DFT results

When GdPt2HgIn6 [I4/mmm] is calculated with r2SCAN, the net spin moment is 0.00 Bohr magnetons per atom. We ran PBE on Li2BeCl4 [Ama2, no. 40] and found that its net spin moment is 0.00 Bohr magnetons per atom. When CaBeF4 [I-42m, no. 121] is calculated with PBE, the net spin moment is 0.00 Bohr magnetons per atom. We ran PBE on TaNiSi2 [Cmcm, no. 63] and found that its net spin moment is 0.00 Bohr magnetons per atom. We ran r2SCAN on LiBeH3 [R-3c, no. 167] and found that its net spin moment is 0.00 Bohr magnetons per atom. When Zr3NiPd2Al3 [P-62m, no. 189] is calculated with r2SCAN, the net spin moment is 0.00 Bohr magnetons per atom. We ran PBE on ThFeNi2Pt2 [Cmmm, no. 65] and found that its net spin moment is 0.58 Bohr magnetons per atom. We ran r²SCAN+U on GaCrF6 [R-3, no. 148] and found that its net spin moment is 0.38 Bohr magnetons per atom. When RbMnO2 [Cmcm, no. 63] is calculated with r²SCAN+rVV10, the net spin moment is 0.00 Bohr magnetons per atom. We ran r²SCAN+rVV10 on ReBr4 [Cmmm, no. 65] and found that its net spin moment is 0.00 Bohr magnetons per atom. We ran r²SCAN+U on Fe4GaMoO8 [Cm] and found that its net spin moment is 0.64 Bohr magnetons per atom. We ran r²SCAN+rVV10 on RuS2Br6 [C2/c, no. 15] and found that its net spin moment is 0.00 Bohr magnetons per atom. We ran r2SCAN on ZrTiGa [I4/mmm, no. 139] and found that its net spin moment is 0.36 Bohr magnetons per atom. When Cs5Cr2Nb3S10 [P-6m2, no. 187] is calculated with r²SCAN+rVV10 (remark: the magnetic order is undecided), the net spin moment is 0.30 Bohr magnetons per atom. We ran r²SCAN+rVV10 on SrCuSbOSe2 [P2_1/m, no. 11] and found that its net spin moment is 0.00 Bohr magnetons per atom. We ran r2SCAN on Co2RhSn2 [Pmc2_1, no. 26] and found that its net spin moment is 0.00 Bohr magnetons per atom.